ωB97M-V//r²SCAN+rVV10 run on atomic Cl adsorbed on α-cristobalite SiO2(101) with 4.9 Si-H per nm², coverage 0.61 per nm², reacted: on 1 Si, H came loose from the slab, and in the surface 1 Si-H bond opened (remark: not checked against measurements; other products may be lower) finished: adsorption energy with surface reaction, referenced to the gas-phase molecule (exothermic negative) = -0.77 eV
harmonic transition-state theory on RPBE//rev-vdW-DF2 run on reaction C2H6* → 2 CH3* on Ni-terminated δ-Ni2Si(100) (axes b < a < c) finished: log10 of the forward rate constant in s⁻¹ at 200 °C = -9.4, log10 of the forward rate constant in s⁻¹ at 300 °C = -5.6, log10 of the forward rate constant in s⁻¹ at 400 °C = -3.0, lg(k_rev/s⁻¹) at 300 °C, site-normalised, unit coverages = -0.1, log10 of the probability of reaction per surface impingement from the gas at 300 °C = -21.3
PBE0-D3(BJ) run on gas-phase reaction SeEtCl → SeCl + Et finished: Se-C bond length to the leaving ligand in the reactant = 1.944 angstrom, total Wiberg-Mayer bond index to the leaving ligand = 0.99, relaxed force constant of the bond that breaks = 239 N/m, net charge on the dissociating ligand in the undissociated reactant from Bader analysis = -0.01 e, electronic dissociation energy to unrelaxed fragments = 302 kJ mol⁻¹
B2GP-PLYP-D3(BJ)//ωB97X-D3(BJ) run on gas-phase dissociative ionization e⁻ + SeH(iPr) → Se(iPr)⁺ + H + 2 e⁻ (remark: not checked against measurements) finished: E_th (thermochemical, 0 K) = 11.62 eV
LAK on r²SCAN geometries run on InGaZnO₄ (amorphous, low density, 4.75 g/cm³), Ga atom (bonded to 4 O; 3.87 Å from the defect) at an O vacancy (charge 0; the missing O was bonded to 1 Ga and 2 Zn; nearest metals Ga at 1.5 Å, Zn at 1.7 Å, Zn at 2.8 Å, In at 3.1 Å and Ga at 3.6 Å) (remark: such values missed their lab check; a learned potential made the glass) finished: ⁷¹Ga quadrupolar coupling constant C_Q = -9.2 MHz
r²SCAN on r²SCAN+rVV10 geometries run on hydroxylated α-Al2O3(0001), with 15.3 bridging OH per nm², C atom (in C8H8O2Ru; bonded to 2 H and 2 C; one of 2 alike) of the adsorbed product of the step Ru(chd)(CO)3 → Ru(chd)(CO)2* + CO (chd = 1,3-cyclohexadiene), coverage 0.73 per nm² (remark: the product may have lower forms) finished: C Bader charge (ground state) = 0.06 e, C Bader charge (core-hole state, incl. hole charge) = -1.05 e, adsorbate Bader electron gain in the core-hole state (overstates charge transfer) = 0.11, max–min spread in initial-state C 1s chemical shifts among like atoms = 0.06 eV
r2SCAN run on baddeleyite-type HfO₂, Pd-on-Hf substitution, overall spin moment 0 μB when the defect charge is 0, 1 μB when it is -1 (remark: such values missed their lab check) finished: photoluminescence linewidth at 0 K for recombination of a conduction-band electron with the defect in charge state 0 = 0.56 eV
TASK on r²SCAN+rVV10 geometries run on ferroelectric o-phase (Pca21) Hf₀.₅Zr₀.₅O₂ (111) layer between two grounded Ru (0001) contacts, 6 cation planes thick, ordered alloy, hcp Ru strained to fit the film, abrupt single-domain model, polarization counted from cubic fluorite, with 1/2 F added for each outermost cation at its top interface, at the top electrode (remark: the same calculation in r2SCAN+rVV10 missed its lab check; includes any change in the interface's bonding) finished: change in electron barrier height on polarisation reversal (pointing away from the electrode minus towards it) = -0.51 eV
optB88-vdW//rev-vdW-DF2 run on CH3NCH2 adsorbed on Si-terminated tetragonal MoSi2(112) (remark: the same calculation in rev-vdW-DF2 missed its lab check) finished: adsorption energy E_ads (negative = bound) = -1.66 eV, E_form (ref. CH₄(g), NH₃(g), H₂(g)) = 1.39 eV
r²SCAN+rVV10//rev-vdW-DF2 run on *CH₃C(O)₂CHC(CH₃)O → *CH₃C(O)₂CHC(CH₂)O + *H over Ru(101̄1) (remark: the same calculation in rev-vdW-DF2 missed its lab check) finished: forward activation barrier from the adsorbed reactant = 0.28 eV
PBEsol run on hexagonal Al₃Ir (space group No. 194), randomly distributed Ir vacancies, 25% of Ir sites, equivalent to 6.2 per 100 total lattice sites (remark: the perfect host distorts too; many defects may have changed form on relaxing) finished: shortest Ir–Ir distance = 3.98 angstrom, shortest Ir–Al distance = 2.40 angstrom, shortest Al–Al distance = 2.51 angstrom
r²SCAN+rVV10 run on α-phase In₂Se₃ monolayer, biaxial strain ε = -2%, relaxation started from a polar configuration, tetrahedrally coordinated metal below and octahedrally coordinated metal above (remark: not checked against measurements; another form is lower than the polar one) finished: minimum In–Se distance for 4-fold coordinated In = 2.51 angstrom, largest In-Se separation within the 4-atom coordination shell of In = 2.62 angstrom, minimum In–Se distance for 6-fold coordinated In = 2.65 angstrom, largest In-Se separation within the 6-atom coordination shell of In = 2.85 angstrom
RPBE//r²SCAN+rVV10 run on Nb(110) with 4.9 Cl/nm² on the terrace, etch step *NbCl3 + *Cl → NbCl4(g) (the Nb is an adatom, and takes Cl from the terrace), surface unit cell of 1.23 nm² (remark: not checked against measurements) finished: reaction energy with the adsorbed products as the final state = 0.43 eV, reaction energy with the product kept adsorbed in its lowest-energy geometry found = -0.05 eV
ωB97M-V/SMD//B3LYP-D4 with no outer waters run on the aqueous conversion of [WO2(C6H5O3)(OH)(H2O)] (distorted octahedral, singlet, ligand bound by 1 carbonyl O and 1 phenolic O) to [WO2(C6H5O3)(OH)] (trigonal bipyramidal, singlet, ligand bound by 1 carbonyl O and 1 phenolic O), balanced by liquid water; ligand, in any protonation state: maltolate (remark: not checked against measurements) finished: change in standard Gibbs free energy at 25 °C = 11.0 kJ mol⁻¹
ωB97M-V//ωB97X-D3(BJ) run on gas-phase dissociative electron attachment e⁻ + InCl(OiPr) → In(OiPr)⁻ + Cl (remark: not checked against measurements) finished: E_th (thermochemical, 0 K) = 1.88 eV
HSE06 on r²SCAN geometries run on amorphous In-Ga-Zn oxide (In:Ga:Zn = 1:1:2), O atom (neighbours Ga at 1.84 Å (which has 3 O), Ga at 1.92 Å (5 O), In at 2.21 Å (6 O); 2.84 Å from the defect) at an O vacancy (charge +1; the missing O was bonded to 1 Ga and 2 Zn; nearest metals Ga at 1.8 Å, Zn at 2.0 Å, Zn at 2.4 Å, Zn at 3.5 Å and Zn at 3.7 Å) (remark: a learned potential made the glass; this form is never the stable one in HSE06) finished: s-projected atomic spin population (PAW sphere) = 0.008 electrons, n_p↑ − n_p↓ within the atomic PAW sphere = 0.060 electrons